formula  system  method  remark  result
silicon–carbon bond cleavage by the F⁻ ion in water for SiC or SiCO modeled as the cluster Si(OH)3-CH2SiH3  3 extra explicit H2O, [etchant] = 1 M, associative pathway  LC-ωPBE-D3(BJ)/SMD//B3LYP-D4  this method missed its lab check; in ωB97M-V/SMD it lies below a neighboring minimum, so is no barrier from that side  first transition-state free energy referenced to the reactants at infinite separation (silicon–fluorine bond formation, 25 °C) 52.1 kJ/mol
the aqueous cleavage of the Si-Si bond of SiF2-Si on an edge of a ten-atom cage cut from silicon and capped with H, as on a (100) face (a cluster model of silicon) by F⁻  3 further explicit waters, etchant at 1 mol/L, associative path  LC-ωPBE-D3(BJ)/SMD//B3LYP-D4  this method missed its lab check; no saddle was found, so a constrained structure stands in for it; in ωB97M-V/SMD it lies below a neighboring minimum, so is no barrier from that side  first transition-state free energy referenced to the reactants at infinite separation (silicon–fluorine bond formation, 25 °C) 33.4 kJ/mol
aqueous oxidation of the Si-H bond of Si(OH)-H on an edge of a ten-atom cage cut from silicon and capped with H, as on a (100) face (a cluster model of silicon) by H2O2  extra explicit H2O: 3, etchant: 1 mol/L, reaction type: multistep oxidation  LC-ωPBE-D3(BJ)/SMD//B3LYP-D4  this method missed its lab check; in ωB97M-V/SMD it lies below a neighboring minimum, so is no barrier from that side  first transition-state free energy with respect to infinitely separated reactants (silicon–oxygen bond formation and hydrogen transfer, 25 °C) 72.2 kJ/mol
the aqueous cleavage of the Si-O bond of SiF3-OH by H3PO4  3 further explicit waters, etchant at 1 mol/L, associative path  LC-ωPBE-D3(BJ)/SMD//B3LYP-D4  this method missed its lab check; the vibrations don't confirm a saddle  first transition-state free energy referenced to the reactants at infinite separation (silicon–oxygen bond formation, 25 °C) 31.5 kJ/mol
the aqueous cleavage of the Zn-O bond of Zn(OH)(H2O)2-OZn(OH)(H2O)2 (a cluster model of an oxide of In, Ga, Zn or Sn, such as IGZO or ITO) by H3PO4  3 further explicit waters, etchant at 1 mol/L, a path on which the metal first binds the new group  ωB97M-V/C-PCM//B3LYP-D4  this method missed its lab check; in ωB97M-V/SMD it lies below a neighboring minimum, so is no barrier from that side; includes the metal's uptake of water; the metal may hold too few waters; forms with a further bridge, which can be much lower, were left out  first transition-state free energy referenced to the reactants at infinite separation (zinc–oxygen bond formation, 25 °C) -59.8 kJ/mol
the aqueous cleavage of the Si-Si bond of SiHF2-SiH3 (a cluster model of silicon) by OH⁻  3 further explicit waters, etchant at 1 mol/L, associative path  ωB97M-V/SMD//B3LYP-D4  this method missed its lab check; no saddle was found, so a constrained structure stands in for it  first transition-state free energy with respect to infinitely separated reactants (silicon–oxygen bond formation and hydrogen transfer, 25 °C) 33.5 kJ/mol
aqueous-phase oxidation of Si(SiH3)F2-SiH3 (a model cluster for silicon) by ClO⁻ at the Si-Si bond  extra explicit H2O: 3, etchant: 1 mol/L, reaction type: multistep oxidation  PBE0-D3(BJ)/SMD//B3LYP-D4  this method missed its lab check; no saddle was found, so a constrained structure stands in for it  first transition-state free energy referenced to the reactants at infinite separation (silicon–oxygen bond formation, 25 °C) 39.4 kJ/mol
aqueous SiH(SiH3)2-H + H2O reaction (Si-H cleavage, Si cluster model)  pure water, 4 explicit water molecules added, via the associative pathway  LC-ωPBE-D3(BJ)/SMD//B3LYP-D4  this method missed its lab check; in ωB97M-V/SMD it lies below a neighboring minimum, so is no barrier from that side  G_rel of the 1st TS (Si–O formation with 2-fold H transfer, 25 °C, separated reactants as reference) 115.8 kJ/mol
Si–Si backbond rupture by OH⁻ in an aqueous medium at a Si(100) site modeled as SiF2-Si on an edge of a Si10 cage with H termination  3 extra explicit H2O, [etchant] = 1 M, associative pathway  ωB97M-V/SMD//B3LYP-D4  this method missed its lab check; no saddle was found, so a constrained structure stands in for it  first transition-state free energy with respect to infinitely separated reactants (silicon–oxygen bond formation and hydrogen transfer, 25 °C) 38.6 kJ/mol; relative Gibbs energy of TS2 (Si-Si cleavage, 25 °C, separated reactants = 0) -43.2 kJ/mol
Ge–Si bond cleavage in GeH(OH)2-SiH3 (a cluster model of SiGe) by HF in aqueous solution  3 extra explicit H2O, [etchant] = 1 M, associative pathway  DLPNO-CCSD(T)/CBS//B3LYP-D4 plus ωB97M-V/SMD solvation  this method missed its lab check; in ωB97M-V/SMD it lies below a neighboring minimum, so is no barrier from that side  G_rel of the 1st TS (Ge–F formation with 2-fold H transfer, 25 °C, separated reactants as reference) 64.6 kJ/mol; ΔG(separated reactants → TS3) at 25 °C with 2 H transfers in TS3 160.2 kJ/mol
aqueous oxidation of the Si-Si bond of SiH(OH)-SiH2 in the ring SiH(OH)(SiH2)3 (a cluster model of amorphous silicon) by peracetic acid  extra explicit H2O: 3, etchant: 1 mol/L, reaction type: multistep oxidation  ωB97M-V/C-PCM//B3LYP-D4  this method missed its lab check; in ωB97M-V/SMD it lies below a neighboring minimum, so is no barrier from that side  first transition-state free energy with respect to infinitely separated reactants (silicon–oxygen bond formation and hydrogen transfer, 25 °C) 66.3 kJ/mol
aqueous Si–O cleavage of Si(OH)3-OH by the H3PO4/H3O⁺ pair  1 M pre-complexed etchant, +3 explicit H2O, associative route  ωB97M-V/SMD//B3LYP-D4  this method missed its lab check; in ωB97M-V/SMD it lies below a neighboring minimum, so is no barrier from that side  first transition-state free energy referenced to the reactants at infinite separation (silicon–oxygen bond formation, 25 °C) 40.8 kJ/mol
aqueous reaction between the OH⁻ anion and Si(SiH3)F2-H (a cluster analogue of silicon) that breaks the Si–H bond  3 extra explicit H2O, [etchant] = 1 M, associative pathway  LC-ωPBE-D3(BJ)/SMD//B3LYP-D4  this method missed its lab check; no saddle was found, so a constrained structure stands in for it; in ωB97M-V/SMD it lies below a neighboring minimum, so is no barrier from that side  first transition-state free energy with respect to infinitely separated reactants (silicon–oxygen bond formation and hydrogen transfer, 25 °C) 34.9 kJ/mol
Ge–Sn bond cleavage in GeF3-SnH3 (a cluster model of GeSn) by HF in aqueous solution  3 extra explicit H2O, [etchant] = 1 M, associative pathway  PBE0-D3(BJ)/SMD//B3LYP-D4  this method missed its lab check; no saddle was found, so a constrained structure stands in for it; in ωB97M-V/SMD it lies below a neighboring minimum, so is no barrier from that side  first transition-state free energy referenced to the reactants at infinite separation (germanium–oxygen bond formation, 25 °C) 32.5 kJ/mol
Si-Si scission by H2O(l) (Si model cluster: Si(SiH3)2F-SiH3)  pure water, 3 explicit water molecules added, via the associative pathway  ωB97M-V/C-PCM//B3LYP-D4  this method missed its lab check; in ωB97M-V/SMD it lies below a neighboring minimum, so is no barrier from that side  G_rel of the 1st TS (Si–O formation with 2-fold H transfer, 25 °C, separated reactants as reference) 83.3 kJ/mol
oxidation of the Si-Si bond in the SiGe cluster model SiH2(OH)-Si(SiH3)(GeH3)2 by aqueous H2O2  extra explicit H2O: 3, etchant: 1 mol/L, reaction type: multistep oxidation  PBE0-D3(BJ)/SMD//B3LYP-D4  this method missed its lab check; in ωB97M-V/SMD it lies below a neighboring minimum, so is no barrier from that side  G_rel of the 1st TS (Si–O formation with 2-fold H transfer, 25 °C, separated reactants as reference) 72.4 kJ/mol; Gibbs free energy change from the isolated reactants to the second transition state (involving 2 H transfers) at 25 °C 70.1 kJ/mol
aqueous cleavage of the In-O bond of In(OH)2(H2O)-OSn(OH)3 (a cluster model of an oxide of In, Ga, Zn or Sn, such as IGZO or ITO) by H3PO4  3 added explicit waters, c(etchant) = 1 mol/L, via initial addition of the new group to the metal  ωB97M-V/C-PCM//B3LYP-D4  this method missed its lab check; in ωB97M-V/SMD it lies below a neighboring minimum, so is no barrier from that side; includes the metal's uptake of water; the metal may hold too few waters; forms with a further bridge, which can be much lower, were left out  first transition-state free energy referenced to the reactants at infinite separation (indium–oxygen bond formation, 25 °C) -75.1 kJ/mol
oxidation of the Si-Si bond in the silicon cluster model Si(OH)3-SiH3 by H2O2 in aqueous solution  extra explicit H2O: 3, etchant: 1 mol/L, reaction type: multistep oxidation  ωB97M-V/SMD//B3LYP-D4  this method missed its lab check; in ωB97M-V/SMD it lies below a neighboring minimum, so is no barrier from that side  first transition-state free energy with respect to infinitely separated reactants (silicon–oxygen bond formation and hydrogen transfer, 25 °C) 71.9 kJ/mol; TS2 free energy referenced to the free reactants (H-transfer step, T = 25 °C) 65.9 kJ/mol
Si–O bond cleavage by aqueous F⁻ in SiF3-OGe(OH)3 (a cluster model of SiGe oxide)  3 extra explicit H2O, [etchant] = 1 M, associative pathway  ωB97M-V/SMD//B3LYP-D4  this method missed its lab check; no saddle was found, so a constrained structure stands in for it; in ωB97M-V/SMD it lies below a neighboring minimum, so is no barrier from that side  first transition-state free energy referenced to the reactants at infinite separation (silicon–fluorine bond formation, 25 °C) 12.7 kJ/mol
the aqueous cleavage of the Si-O bond of Si(OH)3-OB(OH)3⁻ (a cluster model of borosilicate glass) by water  3 further explicit waters, in pure water, associative path  LC-ωPBE-D3(BJ)/SMD//B3LYP-D4  this method missed its lab check; in ωB97M-V/SMD it lies below a neighboring minimum, so is no barrier from that side  first transition-state free energy with respect to infinitely separated reactants (silicon–oxygen bond formation and hydrogen transfer, 25 °C) 67.7 kJ/mol
Ge-Si bond breaking by F⁻(aq) in SiGe modeled as a GeH(SiH3)(OH)-SiH3 cluster  direct mechanism with no adduct intermediate, 3 additional explicit waters, etchant concentration 1 mol/L  r2SCAN-D4/SMD//B3LYP-D4  this method missed its lab check; no saddle was found, so a constrained structure stands in for it  Gibbs free energy of the first transition state (Ge-F bond formation and Ge-Si bond cleavage) relative to the separated reactants at 25 °C 134.8 kJ/mol
the aqueous cleavage of the Si-O bond of SiF3-OSi(OH)2F (a cluster model of SiO2) by OH⁻  3 further explicit waters, etchant at 1 mol/L, associative path  r2SCAN-D4/SMD//B3LYP-D4  this method missed its lab check; the vibrations don't confirm a saddle  first transition-state free energy referenced to the reactants at infinite separation (silicon–oxygen bond formation, 25 °C) -30.6 kJ/mol
aqueous-phase peroxyacetic acid oxidation of the Si-H bond in a Si(GeH3)(SiH3)(OH)-H cluster representing SiGe  extra explicit H2O: 3, etchant: 1 mol/L, reaction type: multistep oxidation  ωB97M-V/C-PCM//B3LYP-D4  this method missed its lab check; in ωB97M-V/SMD it lies below a neighboring minimum, so is no barrier from that side  G_rel of the 1st TS (Si–O formation with 2-fold H transfer, 25 °C, separated reactants as reference) 80.4 kJ/mol; Gibbs free energy change from the isolated reactants to the second transition state (involving 2 H transfers) at 25 °C 81.8 kJ/mol
the aqueous cleavage of the Ge-Ge bond of GeH(OH)2-GeH3 (a cluster model of germanium) by HF  3 further explicit waters, etchant at 1 mol/L, associative path  ωB97M-V/SMD//B3LYP-D4  this method missed its lab check; in ωB97M-V/SMD it lies below a neighboring minimum, so is no barrier from that side  G_rel of the 1st TS (Ge–F formation with 2-fold H transfer, 25 °C, separated reactants as reference) 54.4 kJ/mol; Gibbs free energy change at 25 °C from the isolated reactants to the third transition state (transfer of hydrogen) 128.0 kJ/mol
the aqueous cleavage of the Si-Cl bond of SiH(SiH3)2-Cl (a cluster model of silicon after a halogen's etch) by F⁻  3 further explicit waters, etchant at 1 mol/L, associative path  ωB97M-V/SMD//B3LYP-D4  this method missed its lab check; no saddle was found, so a constrained structure stands in for it; in ωB97M-V/SMD it lies below a neighboring minimum, so is no barrier from that side  first transition-state free energy referenced to the reactants at infinite separation (silicon–fluorine bond formation, 25 °C) 30.0 kJ/mol
NH3-promoted aqueous-phase hydrolysis of the Si-O linkage in the SiF3-OSiH3 cluster representing SiO2  3 extra explicit H2O, [etchant] = 1 M, associative pathway  PBE0-D3(BJ)/SMD//B3LYP-D4  this method missed its lab check; no saddle was found, so a constrained structure stands in for it; in ωB97M-V/SMD it lies below a neighboring minimum, so is no barrier from that side  first transition-state free energy referenced to the reactants at infinite separation (silicon–oxygen bond formation, 25 °C) 31.2 kJ/mol
the aqueous cleavage of the Si-O bond of Si(OSiH3)F2-OSiH3 (a cluster model of SiO2) by HF2⁻  3 further explicit waters, etchant at 1 mol/L, associative path  ωB97M-V/C-PCM//B3LYP-D4  this method missed its lab check; in ωB97M-V/SMD it lies below a neighboring minimum, so is no barrier from that side  first transition-state free energy referenced to the reactants at infinite separation (silicon–fluorine bond formation, 25 °C) 29.5 kJ/mol
the aqueous cleavage of the Ga-N bond of GaCl2(H2O)-NH2 (a cluster model of GaN) by H3PO4  3 further explicit waters, etchant at 1 mol/L, a path on which the metal first binds the new group  LC-ωPBE-D3(BJ)/SMD//B3LYP-D4  this method missed its lab check; in ωB97M-V/SMD it lies below a neighboring minimum, so is no barrier from that side; includes the metal's uptake of water; the metal may hold too few waters  first transition-state free energy referenced to the reactants at infinite separation (gallium–oxygen bond formation, 25 °C) 22.2 kJ/mol
oxidation of the Si-Si bond in the SiGe cluster model Si(GeH3)2(OH)-SiH3 by aqueous H2O2  extra explicit H2O: 3, etchant: 1 mol/L, reaction type: multistep oxidation  PBE0-D3(BJ)/SMD//B3LYP-D4  this method missed its lab check; in ωB97M-V/SMD it lies below a neighboring minimum, so is no barrier from that side  first transition-state free energy with respect to infinitely separated reactants (silicon–oxygen bond formation and hydrogen transfer, 25 °C) 69.7 kJ/mol
the aqueous cleavage of the Si-H bond of Si(GeH3)F2-H (a cluster model of SiGe) by F⁻  3 further explicit waters, etchant at 1 mol/L, associative path  DLPNO-CCSD(T)/CBS//B3LYP-D4 plus ωB97M-V/SMD solvation  this method missed its lab check; no saddle was found, so a constrained structure stands in for it; in ωB97M-V/SMD it lies below a neighboring minimum, so is no barrier from that side  first transition-state free energy referenced to the reactants at infinite separation (silicon–fluorine bond formation, 25 °C) 35.9 kJ/mol
the aqueous cleavage of the Si-O bond of Si(OSiH3)2(OCH3)-OSiH3 (a cluster model of SiO2) by F⁻  3 further explicit waters, etchant at 1 mol/L, associative path  ωB97M-V/C-PCM//B3LYP-D4  this method missed its lab check; in ωB97M-V/SMD it lies below a neighboring minimum, so is no barrier from that side  first transition-state free energy referenced to the reactants at infinite separation (silicon–fluorine bond formation, 25 °C) 38.3 kJ/mol
oxidation of the Ga–P bond in the GaP cluster model Ga(OH)2(H2O)-PH2 by Br2 in aqueous solution  extra explicit H2O: 3, etchant: 1 mol/L, reaction type: multistep oxidation  ωB97M-V/C-PCM//B3LYP-D4  this method missed its lab check; no saddle was found, so a constrained structure stands in for it; in ωB97M-V/SMD it lies below a neighboring minimum, so is no barrier from that side; includes the metal's uptake of water; the metal may hold too few waters  Gibbs energy of the first transition state relative to the separated reactants (P-Br forms and Br-Br breaks, 25 °C) -3.9 kJ/mol